Within DFT (r2SCAN), a (001)-oriented IrPTe surface (space group Pbca) (6.1 Å film) is found to have an ionization energy of 5.25 eV.
Na2O (sodium oxide) (space group P42/mnm) was studied in DD-RSH-CAM, where its calculated bandgap equals 3.73 eV.
Within DFT (r2SCAN), a neutral Au monovacancy (V_{Au}) (10-fold site) in Au6Cu (space group P4/mmm) (28-atom cell, Cu-rich) is found to have a formation energy E_f of 0.95 eV.
Within DFT (r2SCAN), a neutral Li interstitial in SrBiO3 (space group R3) (30-atom cell) is found to have a net spin magnetization integrated over the cell of 1.001 μB and a maximum local spin moment of 0.157 μB.